- Ga<sub>2</sub>Ba<sub>3</sub>Te<sub>6</sub> [#15]: r2SCAN+rVV10 volume 37 Å³/atom
- SnLa<sub>8</sub>As<sub>5</sub> [#82]: r2SCAN+rVV10 volume 29 Å³/atom
- PbWO3(SeO3) [P-1]: r²SCAN volume 15 Å³/atom
- MgSr<sub>3</sub>Ba [#12]: r²SCAN volume 51 Å³/atom
- NpTl<sub>3</sub>Cl<sub>6</sub> [#14]: r2SCAN+U volume 33 Å³/atom
- BaSr3N2H2 [Cm]: r²SCAN volume 21 Å³/atom
- Al<sub>2</sub>ZnTe<sub>4</sub> [#227]: r2SCAN+rVV10 volume 27 Å³/atom
- ZrPd2Au6 [C2/m]: r²SCAN volume 17 Å³/atom
- NOBr [P21/c]: r2SCAN+rVV10 volume 20 Å³/atom
- Sc<sub>4</sub>SiTe<sub>3</sub> [#13]: r²SCAN volume 24 Å³/atom
- C<sub>7</sub>H<sub>6</sub>F<sub>2</sub> [#14]: r2SCAN+rVV10 volume 9 Å³/atom
- V<sub>4</sub>C<sub>2</sub>As [#62]: r²SCAN volume 11 Å³/atom
- MgZr4Ir5 [P4/mmm]: r²SCAN volume 17 Å³/atom
- Rb3Rh2O4 [Cmcm]: r²SCAN volume 19 Å³/atom
- CdEu [#221]: r²SCAN volume 30 Å³/atom
- AlRuMg<sub>2</sub> [#99]: r²SCAN volume 17 Å³/atom